Simulation summary

cubic SrCa<sub>3</sub>Ni (space group Pm-3m); r²SCAN (remark: metallic, and in good metals electrons carry most of the heat); bulk/shear modulus ratio: 1.74; longitudinal sound velocity v<sub>L</sub>: 4.17 km/s; shear wave velocity: 2.38 km/s; average sound velocity: 2.64 km/s; Debye characteristic temperature: 238 K; κ<sub>L</sub>,min: 0.45 W/m-K